Simulation summary

| crystal | space group | case | method | DOS near EF (about ±0.4 eV) [states/eV per atom] | spin polarization near the Fermi level [%] | net spin magnetization integrated over the cell [μB] | maximum local spin moment [μB] |
|---|---|---|---|---|---|---|---|
| chromium platinum antimonide CrPt6Sb | P4/mmm | neutral V_Cr, 32-atom cell | GGA-PBEsol | 0.896 | 40.60 | 9.483 | 2.846 |